First-principles data

rev-vdW-DF2 run on surface reaction SiBr₂CH₃_ads → CH₃_ads + SiBr₂_ads on TaSi₂(101̄2), Si termination (remark: not checked against measurements) finished: reaction energy (each species adsorbed separately) = 0.14 eV
HSE06 run on O vacancy with added Cl near the interface of orthorhombic Hf0.5Zr0.5O2(100) on amorphous SiO2, within orthorhombic-phase Hf₀.₅Zr₀.₅O₂ at a distance of 0.7 Å from interface 1 (remark: one site in one model; this method missed its lab check) finished: isotropic Zr-91 hyperfine coupling of the atom with the most spin (charge state 0) = 84.0 MHz